{"formula": "Sr3SiO(001) surface", "sg": "Pnma", "case": "10.6 Å film", "xc": "HSE06 hybrid DFT", "ionization potential [eV]": 2.0}
{"formula": "potassium chromium disulfide(11-20) surface", "sg": "P-3m1", "case": "3.6 Å film", "xc": "DFT (PBEsol)", "work function [eV]": 3.3}
{"formula": "Mg2Cd2SeTe3", "sg": "Pmm2", "xc": "r2SCAN meta-GGA", "calculated widest gap near the Fermi level [eV]": 1.754, "calculated gap between filled and empty levels [eV]": 1.754}
{"formula": "Mg2TaN3", "sg": "Cmc21", "case": "(100) surface, 5.1 Å film", "xc": "DFT (PBEsol)", "ionization potential [eV]": 4.6}